Computed values

ωB97M-V//ωB97X-D3(BJ) run on the gas-phase insertion TiCl4 + GeH2 → Ti(GeH2Cl)Cl3 (remark: this method missed its lab check on transition metals' reaction enthalpies; the bond is only partly broken in the product) finished: ΔrH(298 K) = -93.0 kJ mol⁻¹, Gibbs free energy of reaction at 100 °C and 1 bar = -39.7 kJ mol⁻¹, Gibbs free energy of reaction at 200 °C and 1 bar = -25.0 kJ mol⁻¹, Gibbs free energy of reaction at 300 °C and 1 bar = -10.3 kJ mol⁻¹, Gibbs free energy of reaction at 400 °C and 1 bar = 4.3 kJ mol⁻¹
harmonic transition-state theory on optB88-vdW//rev-vdW-DF2 run on reaction Co(tmeda)Cl2* → Co(tmeda)Cl* + Cl* on Co/Si-terminated CoSi(100) precovered with 2.6 N(CH3)2 per nm², 1.56 nm² cell, tmeda: tetramethylethylenediamine (remark: the same calculation in rev-vdW-DF2 missed its lab check on clean surfaces' barriers; an adsorbed state may be short-lived; no saddle was found on the path; may be too fast, as any rise to the separated fragments isn't counted) finished: log₁₀ of the forward rate constant kf (s⁻¹) at 200 °C = 13.0, log₁₀ of the forward rate constant kf (s⁻¹) at 300 °C = 13.1, log₁₀ of the forward rate constant kf (s⁻¹) at 400 °C = 13.1
rev-vdW-DF2 run on CH2OH on Ir(111) with 9.7 preadsorbed O atoms per nm², 1.03 nm² cell (remark: this method missed its lab check on clean surfaces; the layer rearranges into a higher form than its reference, and a lower one may exist; the search may have missed a lower arrangement of the layer) finished: formation energy relative to CH4(g), H2O(g) and H2(g) = 1.25 eV, weakening of adsorption relative to the clean surface (positive if weaker) = 0.50 eV
r2SCAN meta-GGA run on amorphous phase of In-Ga-Zn-O with 2:3:1 cation stoichiometry, Ga atom (bonded to 4 O; 3.39 Å from the defect) at an O vacancy holding one H (charge -1; as H on metal; the missing O was bonded to 2 In, 1 Ga and 1 Zn; nearest metals In at 1.7 Å, Zn at 2.2 Å, Ga at 2.3 Å, In at 3.1 Å and Ga at 3.4 Å) (remark: such values missed their lab check; a learned potential made the glass; it may ionize in a larger cell; metals trap two of the electrons, and in HSE06 such forms are almost never as stable as charge +1) finished: ⁷¹Ga quadrupolar coupling constant C_Q = 10.0 MHz, electric-field-gradient (EFG) asymmetry η = 0.68
DFT (PBEsol) run on hydroxylated α-cristobalite SiO2(101) (single silanols, 4.9 OH/nm²), band of the bend of OH bonded to Hf and Si (one mode per cell) at the reacting site after the step Hf-O-H* + Ti(OMe)4 → Hf-O-Ti(OMe)3* + MeOH (earlier: HfCl4 binds at O-H and loses Cl as HCl, then H2O replaces the grafted group's Cl with OH, releasing HCl (three times)), 1.6 nm² cell (remark: not checked against measurements; the product may have lower forms) finished: infrared band strength per cell for out-of-plane polarisation = 20 km/mol
RPBE//rev-vdW-DF2 run on AlI3 adsorbate on the Al/Ir-terminated IrAl(110) slab with a pre-existing Ir adlayer of 15.6 atoms nm⁻², 1.02 nm² cell (remark: the same calculation in rev-vdW-DF2 missed its lab check on clean surfaces; a bond is so stretched that an adsorbate may be little more than its pieces; an adsorbed state may be short-lived; it may split as it lands) finished: Ead (negative = bound) = -1.90 eV
r2SCAN meta-GGA run on RhSi (Pnma, no. 62), Os in solid solution, rich limits set by the pure elements or spontaneous vacancies, ignoring other compounds (remark: this method missed its lab check) finished: Rh-rich equilibrium activation enthalpy of diffusion via V_Rh, with its most stable site as the zero of energy = 6.05 eV, Q (V_Rh mechanism, equilibrium, Si-rich, from the most stable site) = 4.36 eV
rev-vdW-DF2//r2SCAN+rVV10 run on amorphous-phase ZrF4, reaction Zr(acac)3* + F* + Hacac(g) → Zr(acac)4* + HF(g) at a top Zr atom (originally bonded to 6 F), 1.39 nm² cell (remark: not checked against measurements; a state may be metastable; crowded by its periodic images; one site of one small amorphous model) finished: energy change on ligand uptake = 0.86 eV
r2SCAN meta-GGA run on Al3Nb (I4/mmm, no. 139), point defect Cd_Al, the lowest of the inequivalent sites finished: net Bader charge of cadmium = -0.93 e, μ(Cd) = 0 μB, Ω_rel = 5.6 Å3, d_min(Cd-Al) = 2.73 Å, d_min(Cd-Nb) = 2.94 Å
DD-r2SCAN run on α-Al2O3 (R-3c), As on Al's site, net spin 1 μB at charge +1 and 0 μB at charge 0 (remark: one charge is never the lowest (negative U); such values missed their lab check) finished: emission FWHM at 0 K for electron capture in charge state +1 = 0.90 eV, PL FWHM (0 K, hole capture, initial charge 0) = 0.77 eV
RPBE run on Al2MgO4 (Fd-3m, no. 227), spinel structure, in tension along [110], other stresses relaxed (remark: the same calculation in r2SCAN missed its lab check; in r2SCAN an instability sets in before the peak) finished: ideal tensile strength (first maximum of the true stress) = 26.2 GPa
r2SCAN meta-GGA run on a-In-Zn-O (cation ratio In:Zn = 2:1), In atom (bonded to 5 O; 2.70 Å from the defect) at interstitial H (charge +1; as a hydroxyl; nearest metals In at 2.6 Å, In at 2.7 Å, In at 2.7 Å, Zn at 2.8 Å and In at 2.9 Å) (remark: such values missed their lab check, which had only other elements; a learned potential made the glass; includes a lasting rearrangement of the glass) finished: ¹¹⁵In nuclear quadrupole coupling constant (C_Q) = -176 MHz, electric-field-gradient (EFG) asymmetry η = 0.87
DD-r2SCAN run on wurtzite GaN, F_N–S_N complex, net spin 1 μB at charge +2 and 0 μB at charge +1 (remark: one charge is never the lowest (negative U); the pair isn't bound at some charges) finished: ΔQ (+2/+1) = 3.64 amu^½ Å, maximum atomic displacement between charge states +2 and +1 = 0.46 Å
HSE06 hybrid DFT run on C on O's site with added H near the interface of amorphous Al2O3 on β-Ga2O3(-201), 3.4 Å into the β-Ga2O3 from interface 1 (remark: one site in one model; not checked against measurements) finished: binding energy (positive if bound) relative to interstitial H 4.3 Å into the β-Ga2O3 (Fermi level at the CBM of β-Ga2O3) = 2.80 eV
DD-RSH-CAM run on Ge4Se3S (P-1), Te on S's site, an ordered alloy finished: sole stable charge state = 0.00 e
r2SCAN meta-GGA run on 2H-MoS2 (P63/mmc, no. 194), N_S–Ti_Mo complex, 2H polytype, at the measured lattice, charge -1 finished: ⟨q_Bader⟩ over 2 S atoms at 4.1 Å from the defect centre = -0.65 e, q_Bader(Mo) for one atom 4.1 Å from the defect center = 1.27 e
RPBE//rev-vdW-DF2 run on H2O2* → OOH* + H* on Mo(110) precovered with 3.6 PF3/nm², 1.12 nm² cell (remark: only an estimate, as no saddle converged; a reactant or product has no intact minimum) finished: transition-state level on the energy profile, with the gas-phase reactant as zero = -0.24 eV
DD-PBE0 on HSE06 geometries run on BN (F-43m, no. 216), Mg_B–V_N complex, charge +1, spin 1/2, about C3v symmetry, nucleus: B with 4 N at 1.54 to 1.61 Å, 2.36 Å from the atom with the most spin, mean of 3 alike finished: ¹¹B Fermi contact term A_iso = 3.51 MHz, axial part b of the boron-11 hyperfine tensor (where A∥ = a + 2b) = 0.86 MHz, ¹¹B nuclear quadrupole coupling eQV_zz/h = 0.80 MHz, site spin magnetisation (Voronoi-cell integration) = 0.006 electrons
DD-PBE0 on HSE06 geometries run on hexagonal La2O3 (P-3m1, no. 164), Ge_La–O_i complex, charge +2, spin 1/2, about C1 symmetry, nucleus: La with 7 O at 2.31 to 2.72 Å, 3.64 Å from the atom with the most spin finished: site spin magnetisation (Voronoi-cell integration) = 0.005 electrons
rev-vdW-DF2 run on clean (100) facet of TiN, ordered monolayer of the carboxylic acid C19H38O2 (R-COOH → RCOO* + ½ H2, R = octadecyl), 3.2 molecules per nm², 2 per cell (remark: this kind of calculation missed its lab check) finished: adlayer thickness from the outermost atom of the uncoated surface to that of the adsorbates, disregarding hydrogen = 15.7 Å
r2SCAN meta-GGA run on amorphous phase of In-Ga-Zn-O with 3:1:1 cation stoichiometry, Ga atom (with a share of the trapped electrons; neighbours O at 1.83, 1.86 and 1.86 Å; nearest metal In at 2.76 Å; 1.73 Å from the defect) at an O vacancy (charge 0; the missing O was bonded to 2 In and 1 Ga; nearest metals In at 1.6 Å, Ga at 1.7 Å, In at 2.2 Å, In at 3.1 Å and Zn at 3.5 Å) (remark: such values missed their lab check; a learned potential made the glass) finished: ⁷¹Ga quadrupolar coupling constant C_Q = 11.8 MHz, electric-field-gradient (EFG) asymmetry η = 0.32
DFT (PBEsol) run on S diffusion along the Σ7 (21-30)[0001] symmetric tilt grain boundary in hcp Ru (remark: the same calculation in r2SCAN missed its lab check) finished: substitutional S energy relative to the most stable S site there = 0.00 eV, energy of the S–vacancy complex on Ru sites above the most stable S configuration there = 0.82 eV, energy of interstitial or interstitialcy S above the most favourable S configuration there = 0.24 eV
r2SCAN on r2SCAN+rVV10 geometries run on hydroxylated bixbyite In2O3(111) surface with 3.4 bridging OH groups per nm², C atom (in C5HF6O2; bonded to O and 2 C; one of 2 alike) of reacted hexafluoroacetylacetone (enol) (split into C5HF6O2 (on In) and H (on O)), coverage 0.56 per nm² (remark: other products may be lower) finished: ground-state QTAIM charge of C = 0.81 e
r2SCAN ΔSCF run on a-In-Ga-O (cation ratio In:Ga = 1:5), Ga atom (with a share of the trapped electrons; neighbours O at 1.90, 1.90 and 1.94 Å; nearest metal Ga at 2.65 Å; 1.55 Å from the defect) at an O vacancy (charge 0; the missing O was bonded to 3 Ga; nearest metals Ga at 1.5 Å, Ga at 1.6 Å, Ga at 2.1 Å, Ga at 3.3 Å and Ga at 3.4 Å) (remark: not checked against measurements; a learned potential made the glass) finished: ΔEB(Ga 2p) with respect to the pristine-film Ga average = -0.18 eV